Simulation summary

Crystal, Space group, Functional, Remark, Magnetization M [μ_B/atom]
Zr6CuAs2, P-62m, r2SCAN, -, 0.0
Cu4MgY, F-43m, r2SCAN, -, 0.0
PtSrP, P-6m2, r²SCAN+rVV10, -, 0.0
Ti3O5, Cmc21, r²SCAN+U, -, 0.0
Pb2HgO2I2, C2/m, r2SCAN, -, 0.0
FeNaO3, R-3, PBE, -, 0.0
Al2Zn15Ba2, R-3m, r2SCAN, -, 0.0
NaCl-type thulium phosphide, -, PBE, 4f moments left out, 0.0
SnGa2Se3, P3m1, r²SCAN+rVV10, -, 0.0
Ni3LiH5, Cmcm, r2SCAN, -, 0.0
ReTiLaNaO6, P2_1, r2SCAN, -, 0.0
thallium zirconium chloride (Tl2ZrCl6), Fm-3m, PBE, -, 0.0
VFeF8, P2_1, PBE+U, -, 0.0
ZnK2SiTe4, C222, r2SCAN, -, 0.0
Ar2YInF6, Fm-3m, HSE06, -, 0.0
CaCsSb, P4/nmm, r²SCANh, -, 0.0